Pm-3m ScAl3(100)/P21/c HfO2(111)
functional: r2SCAN+rVV10
remark: this method failed a lab check: work of separation
work of separation: 1.40 J/m²

Fe(110)/corundum-type Al2O3(0001) stack
functional: r2SCAN+rVV10
remark: this method failed a lab check: a work of adhesion's change between two substrates
work of separation: 1.67 J/m²
work of adhesion (at most twice the metal's surface energy): 1.67 J/m²
contact angle: 114 degrees
experimental value: Fe on Al2O3: work of adhesion 0.81 J/m² (polycrystal, solid metal, sintered at 1000 C in H2)